{"formula": "ZnSiN₂", "sg": "R3m, #160", "case": "[11̄00], [0001] shear strain component = +6.75%", "xc": "MS1", "calculated smallest direct gap [eV]": 0.958}
{"formula": "Zn2SeTe", "sg": "P3m1", "case": "at 0.5 GPa", "xc": "RS-DDH", "calculated smallest direct gap [eV]": 1.484, "experimental value": "ZnSe0.5Te0.5 (alloy, F-43m) at ambient pressure: band gap 2.12 eV"}